Calculated properties

[SOGGA] In5Se(010) surface [Cm, monoclinic], film 5.8 angstroms in thickness (remark: doubtful): average DOS within approximately ±0.2 eV of the Fermi level = 0.358 states/eV per atom
[LDA] Ca2TiRh4As3 [P-4m2, tetragonal], neutral native Rh interstitial (Rh_i), calculated in a cell of 30 atoms: average DOS within approximately ±0.4 eV of the Fermi level = 0.580 states/eV per atom